Computed values

* ZnO:Na,In (8.33 and 8.33 cat%, respectively), layered hexagonal structure with the layers fixed flat, stress-free, one quasi-random Zn40Na4In4O48 cell: PBEsol (remark: not checked against measurements) E − Ewz 76.3 meV per formula unit